DFT results

HSE run on YCu3(OH)6Cl3 (space group P-3m1) finished: electronic dielectric constant = 3.25, RI = 1.80, birefringence δ = 0.010, electronic zero-frequency reflectivity R(0) = 0.082, high-frequency polarizability α∞ = 22.7 Å³ per formula unit
r²SCAN run on CdCu2SiSe4 (space group I-42m, tetragonal) finished: electronic dielectric constant = 8.51, ionic dielectric constant ε_ion = 2.67, RI = 2.92, birefringence δ = 0.038, electronic zero-frequency reflectivity R(0) = 0.240, high-frequency polarizability α∞ = 30.5 Å³ per formula unit
r2SCAN+U and HSE06 run on cubic spinel cobalt ferrite finished: electronic dielectric constant = 5.11, ionic dielectric constant ε_ion = 10.6, RI = 2.26, birefringence δ = 0.000, electronic zero-frequency reflectivity R(0) = 0.149, high-frequency polarizability α∞ = 10.4 Å³ per formula unit [measured: refractive index = 2.48 (at 589 nm)]
r²SCAN run on ZrLu2O5 (space group Cmcm, orthorhombic) finished: electronic dielectric constant = 3.71, ionic dielectric constant ε_ion = 8.06, RI = 1.93, birefringence δ = 0.059, electronic zero-frequency reflectivity R(0) = 0.100, high-frequency polarizability α∞ = 13.6 Å³ per formula unit
HSE run on KS3 (space group P21/c, monoclinic) finished: electronic dielectric constant = 3.87, RI = 1.97, birefringence δ = 0.240, electronic zero-frequency reflectivity R(0) = 0.106, high-frequency polarizability α∞ = 12.4 Å³ per formula unit
HSE run on Ge3PO4F3 (space group R3, rhombohedral) finished: electronic dielectric constant = 2.94, RI = 1.71, birefringence δ = 0.014, electronic zero-frequency reflectivity R(0) = 0.069, high-frequency polarizability α∞ = 16.6 Å³ per formula unit
HSE run on UB4O8 (space group C2/c, monoclinic) finished: electronic dielectric constant = 3.64, RI = 1.91, birefringence δ = 0.071, electronic zero-frequency reflectivity R(0) = 0.097, high-frequency polarizability α∞ = 12.4 Å³ per formula unit
r²SCAN run on InYF6 (space group Fm-3m, cubic) (remark: has imaginary modes) finished: electronic dielectric constant = 1.94, ionic dielectric constant ε_ion = 3.60, RI = 1.39, birefringence δ = 0.000, electronic zero-frequency reflectivity R(0) = 0.027, high-frequency polarizability α∞ = 8.72 Å³ per formula unit
r²SCAN run on In2Sc4O9 (space group P-3c1, trigonal) finished: electronic dielectric constant = 4.33, ionic dielectric constant ε_ion = 12.0, RI = 2.08, birefringence δ = 0.065, electronic zero-frequency reflectivity R(0) = 0.123, high-frequency polarizability α∞ = 22.7 Å³ per formula unit
HSE run on lithium yttrium borohydride (LiY(BH4)4) (space group P-42m, tetragonal) finished: electronic dielectric constant = 2.49, RI = 1.58, birefringence δ = 0.071, electronic zero-frequency reflectivity R(0) = 0.050, high-frequency polarizability α∞ = 16.4 Å³ per formula unit
r2SCAN and r2SCAN+rVV10 run on BaAu2SnSeS3 (space group P1) finished: electronic dielectric constant = 6.58, ionic dielectric constant ε_ion = 5.46, RI = 2.56, birefringence δ = 0.346, electronic zero-frequency reflectivity R(0) = 0.193, high-frequency polarizability α∞ = 33.1 Å³ per formula unit
HSE run on Sr2Sn3O8 (space group C2/m) finished: electronic dielectric constant = 3.28, RI = 1.81, birefringence δ = 0.118, electronic zero-frequency reflectivity R(0) = 0.083, high-frequency polarizability α∞ = 20.0 Å³ per formula unit